formula	symmetry	case	functional	theoretical band gap [eV]
silver lithium manganese sulfide (AgLiMnS2)	I-4m2	in the AgLiZnS2 lattice	DFT (LDA)	0.00
cerium lead gallium oxide (CePbGa2O6)	R32	-	hybrid DFT (HSE06)	1.45